Computed values

Q: What does DFT-r2SCAN give for Ca₂Ag₃Au [R-3m] (at the lattice parameters of Ca₂Pd₃Au) (remark: without LO-TO splitting)?
A: The highest Γ-point phonon frequency is 252 1/cm.

Task: estimate the DFT-PBEsol result for VGa [Cmcm] (remark: without LO-TO splitting).
Answer: highest Γ-point phonon frequency 315 1/cm